Computed values

Within r²SCAN, a Re3S4Br(001) slab [P2_1/c, no. 14] (Br-terminated, with S, ReS2 and 2 Re beneath) is found to have an unoccupied surface-state position below the conduction band edge of 0.36 eV and a half the trace of the surface stress tensor (tensile positive) of 0.0 N/m.
Within r²SCAN, a Ba3LaInO6(11-20) slab [R-3c, no. 167] (terminated by 2 Ba, with 2 O beneath) is found to have an unoccupied surface-state position below the conduction band edge of 0.56 eV and a half the trace of the surface stress tensor (tensile positive) of 0.4 N/m.
Within r2SCAN+U, an IrV3O9(100) slab [C2/c, no. 15] (terminated by a half-occupied layer of Ir, with O beneath) is found to have an unoccupied surface-state position below the conduction band edge of 0.12 eV and a half the trace of the surface stress tensor (tensile positive) of 0.3 N/m.
Within r²SCAN, the (10-10) surface of SrZn2N2 [P-3m1] (ending in half a plane of Sr over ZnN) (remark: The ionisation energy lies outside the usual range, so it may be wrong) is found to have an unoccupied surface-state position below the conduction band edge of 0.49 eV and a half the trace of the surface stress tensor (tensile positive) of 1.5 N/m.
Within r²SCAN, a Cu2(PO4)F(001) slab [C2/c, no. 15] (terminated by a half-occupied layer of Cu, with OF, 2 O, Cu, O, P, P, O, Cu, 2 O, OF and 2 Cu beneath) is found to have an unoccupied surface-state position below the conduction band edge of 0.43 eV and a half the trace of the surface stress tensor (tensile positive) of -0.2 N/m.
Within r2SCAN+rVV10, a dibismuth triselenide(10-1) slab [P2_1/m, no. 11] (Se-terminated, with Se and Bi beneath) is found to have an unoccupied surface-state position below the conduction band edge of 0.25 eV and a half the trace of the surface stress tensor (tensile positive) of 0.0 N/m.
an α-manganous sulfate(001) slab (terminated by a half-occupied layer of Mn, with O beneath) was studied in r2SCAN+U, where its unoccupied surface-state position below the conduction band edge equals 1.38 eV and its half the trace of the surface stress tensor (tensile positive) equals -0.3 N/m.
a lutetium orthotantalate(101) slab [I4_1/a, no. 88] (O-terminated, with Lu beneath) was studied in r²SCAN, where its unoccupied surface-state position below the conduction band edge equals 0.30 eV and its half the trace of the surface stress tensor (tensile positive) equals 2.6 N/m.
The (100) surface of sulvanite Cu3NbS4 [P-43m] (ending in half a plane of Cu over 2 S) was studied in r²SCAN, where its unoccupied surface-state position below the conduction band edge equals 0.24 eV and its half the trace of the surface stress tensor (tensile positive) equals -0.1 N/m.
Within r2SCAN+U, an ilmenite CoMnO3(10-14) slab (O-terminated, with 2 O beneath) is found to have an unoccupied surface-state position below the conduction band edge of 0.31 eV and a half the trace of the surface stress tensor (tensile positive) of 2.4 N/m.
The (131) surface of Mg5CdO6 [C2/m] (ending in O over Mg5CdO4) was studied in r²SCAN, where its unoccupied surface-state position below the conduction band edge equals 0.60 eV and its half the trace of the surface stress tensor (tensile positive) equals 3.5 N/m.
a nickel tungsten oxide(011) slab [P2/c, no. 13] (O-terminated, with Ni beneath) was studied in r2SCAN+U, where its unoccupied surface-state position below the conduction band edge equals 0.25 eV and its half the trace of the surface stress tensor (tensile positive) equals 0.5 N/m.
The (100) surface of AgSnO(PO4) [C2/c, no. 15] (O-terminated, with O and AgSnOP beneath) was studied in r²SCAN, where its unoccupied surface-state position below the conduction band edge equals 0.42 eV and its half the trace of the surface stress tensor (tensile positive) equals 2.1 N/m.
a SnGeS3(110) slab [P2_1/c, no. 14] (Sn-terminated, with S beneath) was studied in r2SCAN+rVV10, where its unoccupied surface-state position below the conduction band edge equals 0.43 eV and its half the trace of the surface stress tensor (tensile positive) equals 0.1 N/m.
a silicon(IV) oxide(001) slab [P2_1/c, no. 14] (O-terminated, with SiO beneath) was studied in r²SCAN, where its unoccupied surface-state position below the conduction band edge equals 1.32 eV and its half the trace of the surface stress tensor (tensile positive) equals -0.2 N/m.
a CuGeF6(10-1) slab [P-1, no. 2] (F-terminated, with 2 F beneath) was studied in r²SCAN, where its unoccupied surface-state position below the conduction band edge equals 0.66 eV and its half the trace of the surface stress tensor (tensile positive) equals 1.9 N/m.
The (110) surface of C8H24Cl4N2Pb [Cmc21] (ending in half a plane of H over H (out of 3 H), H (out of H2Cl), C, C (out of CCl), half a plane of H, H, half a plane of H, half a plane of H, C, Cl (out of CCl), C, H, HCl (out of H2Cl), 2 H (out of 3 H), half a plane of H and Pb) was studied in r2SCAN+rVV10, where its unoccupied surface-state position below the conduction band edge equals 0.14 eV and its half the trace of the surface stress tensor (tensile positive) equals 0.0 N/m.
Within r²SCAN, the (010) surface of Hf3O3N2 [Cmcm] (ending in 2 O over 2 Hf) is found to have an unoccupied surface-state position below the conduction band edge of 0.31 eV and a half the trace of the surface stress tensor (tensile positive) of -0.1 N/m.
Within r2SCAN+U, a Tutton's salt Cs2Fe(SO4)2·6H2O(10-2) slab (terminated by a half-occupied layer of H, with a half-occupied layer of H and H beneath) is found to have an unoccupied surface-state position below the conduction band edge of 0.27 eV and a half the trace of the surface stress tensor (tensile positive) of 0.4 N/m.
a La2NCl3(110) slab [Ibam, no. 72] (terminated by a half-occupied layer of Cl, with Cl beneath) was studied in r²SCAN, where its unoccupied surface-state position below the conduction band edge equals 0.14 eV and its half the trace of the surface stress tensor (tensile positive) equals 0.3 N/m.
Within r²SCAN, a cubic double perovskite strontium magnesium tungstate(100) slab (terminated by a half-occupied layer of Sr2O2, with MgWO4 beneath) is found to have an unoccupied surface-state position below the conduction band edge of 0.15 eV and a half the trace of the surface stress tensor (tensile positive) of 1.6 N/m.
a NaMgAs(100) slab [P4/nmm, no. 129] (NaMgAs-terminated, with NaMgAs beneath) was studied in r²SCAN, where its unoccupied surface-state position below the conduction band edge equals 0.10 eV and its half the trace of the surface stress tensor (tensile positive) equals -0.2 N/m.
a BaYFe2O5(112) slab [P4/mmm, no. 123] (Fe-terminated, with 2 O beneath) was studied in r2SCAN+U, where its unoccupied surface-state position below the conduction band edge equals 0.16 eV and its half the trace of the surface stress tensor (tensile positive) equals -0.6 N/m.
Within r²SCAN, a Gd2GeO5(001) slab [Pnma, no. 62] (O-terminated, with Gd beneath) is found to have an unoccupied surface-state position below the conduction band edge of 2.27 eV and a half the trace of the surface stress tensor (tensile positive) of 2.6 N/m.